{"compound": "Co2HfSi2", "space_group": "I4/mmm", "system": "Ga(Co), on 1 of 10 sublattice sites", "method": "BEEF-vdW", "substitution energy [eV]": 1.93}
{"compound": "TiCr2", "space_group": "Fd-3m", "system": "Hf substituting for Cr, 1 in 16", "method": "PBEsol", "substitution energy [eV]": 1.63}
{"compound": "Sr2Pt3ZnGe4", "space_group": "C222", "system": "In(Ge) (site 3 of 3), on 1 of 12 sublattice sites", "method": "PET-MAD-S 1.6 (machine-learned potential)", "substitution energy [eV]": -0.12}
{"compound": "MgZr12Al3", "space_group": "P4/mmm", "system": "Pb(Al) (site 2 of 2), on 1 of 6 sublattice sites", "method": "r2SCAN", "substitution energy [eV]": 0.37}
{"compound": "Sr2ScZrO6", "space_group": "C2/m", "system": "N substituting for O (3-fold site), 1 in 18", "method": "PBEsol", "substitution energy [eV]": 4.93}
{"compound": "In3BAs2Sb2", "space_group": "P1", "system": "Fe(In) (site 1 of 3), on 1 of 12 sublattice sites", "method": "HSE06", "remark": "doubtful: it includes the strain energy of another functional's geometry", "substitution energy [eV]": 0.67}
{"compound": "keithconnite (Pd20Te7)", "system": "Zn(Pd) (site 3 of 4), on 1 of 20 sublattice sites", "method": "PET-MAD-S 1.6 (machine-learned potential)", "substitution energy [eV]": 0.28}
{"compound": "La3Ru2Zn9", "space_group": "C2/m", "system": "Y(La) (17-fold site), on 1 of 6 sublattice sites", "method": "r2SCAN", "substitution energy [eV]": -0.16}
{"compound": "KYRuH6", "space_group": "F-43m", "system": "substitutional rubidium impurity at the potassium site, 1 in 8", "method": "PET-OMat-S (machine-learned potential)", "substitution energy [eV]": 0.83}
{"compound": "B8 AlAs", "system": "Mn(Al), on 1 of 18 sublattice sites", "method": "r2SCAN", "substitution energy [eV]": -0.15}
{"compound": "CdSn5Te6", "space_group": "C2/m", "system": "Bi(Sn) (site 1 of 3), on 1 of 15 sublattice sites", "method": "PBEsol", "remark": "doubtful", "substitution energy [eV]": 0.35}
{"compound": "antiferrodistortive SrTiO3", "system": "W(Sr), on 1 of 8 sublattice sites", "method": "r2SCAN", "substitution energy [eV]": 9.05}
{"compound": "L21 ZrRu2Sn", "system": "Al(Sn), on 1 of 8 sublattice sites", "method": "r2SCAN+SOC", "substitution energy [eV]": -0.58}
{"compound": "Hf4Mn", "space_group": "I4/m", "system": "Ti substituting for Hf, 1 in 20", "method": "PBEsol", "substitution energy [eV]": -0.01}
{"compound": "CdAs2", "space_group": "I4122", "system": "Cu(Cd), on 1 of 8 sublattice sites", "method": "HSE06", "remark": "doubtful: it includes the strain energy of another functional's geometry", "substitution energy [eV]": 1.30}
{"compound": "cinnabar-type HgSe", "system": "Ge(Hg), on 1 of 12 sublattice sites", "method": "mBEEF", "remark": "doubtful: it includes the strain energy of another functional's geometry", "substitution energy [eV]": 0.85}
{"compound": "Sr3Cu2O5", "space_group": "Immm", "system": "N substituting for O (site 2 of 3), 1 in 25", "method": "r2SCAN+D4", "remark": "doubtful: it includes the strain energy of another functional's geometry", "substitution energy [eV]": 4.75}
{"compound": "ScCu9Ga2", "space_group": "R-3m", "system": "Si(Ga), on 1 of 8 sublattice sites", "method": "PBEsol", "substitution energy [eV]": 0.44}
{"compound": "B20 RuSi", "system": "Nb(Ru), on 1 of 16 sublattice sites", "method": "MS1", "remark": "doubtful: it includes the strain energy of another functional's geometry", "substitution energy [eV]": 1.18}
{"compound": "Cu2ZnSnSe3Te", "space_group": "Cm", "system": "As(Te), on 1 of 4 sublattice sites", "method": "N12", "remark": "doubtful: it includes the strain energy of another functional's geometry", "substitution energy [eV]": 0.68}
{"compound": "Hf3Zr5N8", "space_group": "P-1", "system": "O substituting for N (site 2 of 4), 1 in 16", "method": "SevenNet-0 (machine-learned potential)", "substitution energy [eV]": -1.17}
{"compound": "WSeS", "space_group": "P-6m2", "system": "Sb(S), on 1 of 8 sublattice sites", "method": "LDA", "remark": "doubtful: it includes the strain energy of another functional's geometry", "substitution energy [eV]": 2.70}
{"compound": "Ba2ZnSn", "space_group": "P21/m", "system": "Al(Sn), on 1 of 8 sublattice sites", "method": "r2SCAN", "substitution energy [eV]": 1.60}
{"compound": "Ti2GaC MAX phase", "space_group": "P63/mmc", "system": "B substituting for C, 1 in 8", "method": "PBEsol", "substitution energy [eV]": 1.54}
{"compound": "CdGe2O5", "space_group": "P-1", "system": "Au(Cd), on 1 of 4 sublattice sites", "method": "PBEsol", "substitution energy [eV]": 3.76}
{"compound": "cubic BaFeO3", "space_group": "Pm-3m", "system": "Mn substituting for Fe, 1 in 7", "method": "HSE06", "remark": "doubtful: the cells may differ in a second way, such as a distortion that only some of them made, so their differences needn't come from the stated change", "substitution energy [eV]": -1.39}
{"compound": "Sn5Te7", "space_group": "P-3m1", "system": "Sb(Sn) (site 2 of 3), on 1 of 15 sublattice sites", "method": "SCAN+rVV10", "remark": "doubtful: it includes the strain energy of another functional's geometry", "substitution energy [eV]": 0.23}
{"compound": "CaGeTe2", "space_group": "R-3m", "system": "As(Te), on 1 of 14 sublattice sites", "method": "MACE-MPA-0 (machine-learned potential)", "substitution energy [eV]": 0.64}
{"compound": "MnCoGe", "space_group": "P63/mmc", "system": "W(Ge), on 1 of 12 sublattice sites", "method": "PBEsol", "substitution energy [eV]": 1.53}
{"compound": "Cu2GeTe3", "space_group": "Cc", "system": "Bi(Ge), on 1 of 6 sublattice sites", "method": "r2SCAN", "substitution energy [eV]": 0.43}
{"compound": "anorpiment (As2S3)", "system": "Sb(As) (site 1 of 4), on 1 of 16 sublattice sites", "method": "MACE-MPA-0+D3(BJ) (machine-learned potential)", "substitution energy [eV]": -0.22}
{"compound": "orthorhombic BeSiN2", "space_group": "Pna21", "system": "Cr substituting for Si, 1 in 8", "method": "SevenNet-0 (machine-learned potential)", "substitution energy [eV]": 3.00}